Calculated properties

| formula | symmetry | system | functional | remark | ionisation energy [eV] | experiment |
|---|---|---|---|---|---|---|
| AlBNSb(11-20) surface | P3m1 | 5.1-Å-thick slab | vdW-DF-cx | - | 4.59 | - |
| rock-salt BaTe | Fm-3m | (110) surface, 19.7 Å film | PBE | - | 3.94 | BaTe (cubic, Fm-3m): ionisation energy 4.8 eV (298 K, photoelectric threshold) |
| zinc-blende Si$_{0.5}$Ge$_{0.5}$(110) surface | - | d$_{slab}$ = 17.6 Å, hydrogen termination | LDA | - | 4.53 | - |
| YScInN$_{3}$ | - | thin (010)-oriented layer, thickness ≈ 7 Å, indices referred to the ordered cell, Ga substituted for the outermost Y | PBE | - | 4.64 | - |
| MgGeN$_{2}$(11-20) surface | P3m1 | 9.6-Å-thick slab | LAK | - | 5.09 | - |
| CdSe | - | thin (10-10)-oriented layer, about 15 Å thick, with sulfur in place of the outermost selenium | PBE+D3(BJ) | - | 5.85 | - |
| NaSb | P21/c | (001) surface, 5.5 Å film | PBEsol | - | 3.66 | - |
| YSc$_{2}$InN$_{4}$(100) surface | I-4m2 | 9.3-Å-thick slab | LDA | - | 3.81 | - |
| Al3As2Sb | Imm2 | (100) surface, 10.3 Å film | TPSS | - | 5.21 | - |
| GaSb | - | thin (110)-oriented layer, about 13 Å thick, with phosphorus in place of the outermost antimony | PBE | - | 4.68 | - |
| In8Te4SeS3 | - | sheet | PBEsol | doubtful | 5.12 | - |
| Li$_{2}$HfF$_{6}$(11-20) surface | P-31m | 7.5-Å-thick slab | PBE | - | 7.62 | - |
| wolframite-type ScNbO4 | P2/c | (001) surface, 10.1 Å film | HSE06 | - | 7.74 | - |
| HfO$_{2}$ | - | thin (100)-oriented layer, about 10 Å thick, with sulfur in place of the outermost oxygen | HSE06@PBE | - | 7.21 | - |
| 4H-SiC | P63mc | (10-10) surface, 10.7 Å film, hydrogen-capped | HSEsol | - | 5.57 | - |
| In2GaSb2As | Cm | (010) surface, 6.7 Å film | HSE06+D3(BJ) | - | 5.08 | - |
| NiAs-type MgTe(10-10) surface | - | 10.9-Å-thick slab | HSE06 | - | 6.14 | - |
| YAl$_{2}$N$_{3}$(100) surface | P2$_{1}$/m | 11.1-Å-thick slab | HSE06@PBE | - | 3.57 | - |
| rock-salt PbSe(001) surface | - | 6.2-Å-thick slab | HSE06 | - | 4.85 | - |
| GeO2 | - | (0001) film, about 10 Å thick | HSE06 | - | 9.60 | - |
| m-ZrO$_{2}$(001) surface | - | 5.3-Å-thick slab | LDA | - | 7.39 | - |
| MgZnTe2 | R3m | (11-20) surface, 4.4 Å film | PBEsol | - | 5.68 | - |
| Li$_{4}$NH(110) surface | I4$_{1}$/a | 5.1-Å-thick slab | PBEsol | - | 3.35 | - |
| wurtzite GaP(11-20) surface | - | 9.7-Å-thick slab | PBEsol | - | 5.50 | GaP (F-43m): ionisation energy 5.86 eV |